GGA-PBEsol gives InGaAl2SbAs3 (space group Pm) (at 2 GPa) a longest distance from Al to its first shell of neighbours of 2.574 Å and a change in volume of -2.998 %.
GGA-PBEsol predicts that Ga2AlAs3 (space group Imm2, No. 44) (-1.6% biaxial strain in the (001) plane) has a longest distance from Al to its first shell of neighbours of 2.447 Å and a strain normal to the (001) plane of 1.514 %.
DFT-LDA gives ordered In0.5Ga0.5AlO3 (space group Cm, No. 8) (+1% uniaxial strain along [001]) a longest distance from Al to its first shell of neighbours of 2.097 Å and a mean transverse strain of -0.560 %.
GGA-PBEsol gives ordered ScGa0.5Al0.5O3 (space group Cm, No. 8) (-1.5% uniaxial strain along [100]) a longest distance from Al to its first shell of neighbours of 2.000 Å and a mean transverse strain of 0.434 %.
GGA-PBE gives RhCu2Al6 (space group C2/m, No. 12) (+1% uniaxial strain along [100]) a longest distance from Al to its first shell of neighbours of 3.055 Å and a mean transverse strain of -0.291 %.
DFT-LDA predicts that Ga2Al2N3As (space group Cm) (+1% biaxial strain in the (010) plane) has a longest distance from Al to its first shell of neighbours of 2.115 Å and a strain normal to the (010) plane of -0.831 %.
GGA-PBEsol predicts that ordered Ga0.8Al0.2P0.2As0.8 (space group Cm, No. 8) (+0.75% biaxial strain in the (001) plane) has a longest distance from Al to its first shell of neighbours of 2.458 Å and a strain normal to the (001) plane of -0.553 %.
GGA-PBEsol predicts that InGaAlSb3 (space group Imm2, No. 44) (-1% biaxial strain in the (100) plane) has a longest distance from Al to its first shell of neighbours of 2.674 Å and a strain normal to the (100) plane of 0.681 %.
GGA-PBE gives In5AlN3As3 (space group Cm) (+1.5% uniaxial strain along [010]) a longest distance from Al to its first shell of neighbours of 1.931 Å and a mean transverse strain of -0.459 %.
GGA-PBE gives Y2Zr3Al3 (space group Amm2, No. 38) (+2% biaxial strain in the (010) plane) a longest distance from Al to its first shell of neighbours of 3.440 Å and a strain normal to the (010) plane of -2.357 %.
GGA-PBE predicts that Ga5AlAs6 (space group C222, No. 21) (+1% biaxial strain in the (001) plane) has a longest distance from Al to its first shell of neighbours of 2.493 Å and a strain normal to the (001) plane of -0.892 %.
GGA-PBE gives InAlAsSb (space group Pmm2) (-0.5% biaxial strain in the (001) plane) a longest distance from Al to its first shell of neighbours of 2.669 Å and a strain normal to the (001) plane of 0.503 %.
GGA-PBEsol gives Ga7AlP3As5 (space group Pm) (+2% biaxial strain in the (001) plane) a longest distance from Al to its first shell of neighbours of 2.471 Å and a strain normal to the (001) plane of -0.904 %.
GGA-PBE gives LaCoAl2 (space group Cmmm, No. 65) (+1% biaxial strain in the (001) plane) a longest distance from Al to its first shell of neighbours of 2.673 Å and a strain normal to the (001) plane of -1.464 %.
DFT-LDA predicts that Ir4CoCu4Al7 (space group Cmm2, No. 35) (-2.25% biaxial strain in the (100) plane) has a longest distance from Al to its first shell of neighbours of 3.145 Å and a strain normal to the (100) plane of 1.896 %.
GGA-PBEsol gives In2AlAsSb2 (space group F222, No. 22) (+3% biaxial strain in the (001) plane) a longest distance from Al to its first shell of neighbours of 3.171 Å and a strain normal to the (001) plane of -1.986 %.
r²SCAN gives Nb3Ru2Al7 (space group Fmmm, No. 69) a longest distance from Al to its first shell of neighbours of 2.846 Å.
r²SCAN predicts that ordered In0.5Ga0.25Al0.25Sb (space group Pmm2, No. 25) (+1.5% uniaxial strain along [010]) has a longest distance from Al to its first shell of neighbours of 2.714 Å and a mean transverse strain of -0.387 %.
r²SCAN gives YScAlN3 (space group Cm, No. 8) (+2% uniaxial strain along [010]) a longest distance from Al to its first shell of neighbours of 2.220 Å and a mean transverse strain of -0.537 %.
GGA-PBEsol gives AlCoPtNi (space group Pmmm) (+2% uniaxial strain along [001]) a longest distance from Al to its first shell of neighbours of 2.628 Å and a mean transverse strain of -0.703 %.
GGA-PBEsol predicts that ordered AlP0.375As0.625 (space group Pm, No. 6) (-2.4% uniaxial strain along [001]) has a longest distance from Al to its first shell of neighbours of 2.452 Å and a mean transverse strain of 0.560 %.
GGA-PBE gives InAlO3 (space group Cm, No. 8) (-2.25% uniaxial strain along [001]) a longest distance from Al to its first shell of neighbours of 2.065 Å and a mean transverse strain of 0.978 %.
GGA-PBE predicts that Be5Fe2Al4 (space group C2/m, No. 12) (-2.4% biaxial strain in the (001) plane) has a longest distance from Al to its first shell of neighbours of 2.965 Å and a strain normal to the (001) plane of 1.164 %.
GGA-PBEsol gives ordered YNi4Ga0.5Al0.5 (space group Cmmm, No. 65) (+1% biaxial strain in the (010) plane) a longest distance from Al to its first shell of neighbours of 2.440 Å and a strain normal to the (010) plane of -0.802 %.
r²SCAN predicts that ordered CsAl0.5Ga0.5S2 (space group C2, No. 5) (-2.4% biaxial strain in the (001) plane) has a longest distance from Al to its first shell of neighbours of 2.257 Å and a strain normal to the (001) plane of 0.907 %.
PBE+D3(BJ) predicts that AuAlCl4 (space group C2/m, No. 12) (at 2 GPa) has a longest distance from Al to its first shell of neighbours of 2.349 Å and a change in volume of -9.117 %.
r2SCAN+rVV10 predicts that AlB2N3 (space group Fmm2) (at 1 GPa) has a longest distance from Al to its first shell of neighbours of 1.791 Å and a change in volume of -2.419 %.
GGA-PBEsol gives GaAl2Sb3 (space group Imm2, No. 44) (+1.5% uniaxial strain along [010]) a longest distance from Al to its first shell of neighbours of 2.684 Å and a mean transverse strain of -0.386 %.
GGA-PBEsol gives scandium aluminate perovskite (space group Pnma, No. 62) (-1.5% uniaxial strain along [001]) a longest distance from Al to its first shell of neighbours of 1.921 Å and a mean transverse strain of 0.415 %.
GGA-PBE predicts that ordered Ga0.75Al0.25N (space group Cm, No. 8) (-3% biaxial strain in the (010) plane) has a longest distance from Al to its first shell of neighbours of 1.906 Å and a strain normal to the (010) plane of 2.118 %.
GGA-PBE predicts that ordered In0.5GaAl0.5O3 (space group Cm, No. 8) (+2% biaxial strain in the (010) plane) has a longest distance from Al to its first shell of neighbours of 1.835 Å and a strain normal to the (010) plane of -1.074 %.
r²SCAN predicts that In2Ga3AlP6 (space group Cm, No. 8) (at 3 GPa) has a longest distance from Al to its first shell of neighbours of 2.637 Å and a change in volume of -4.076 %.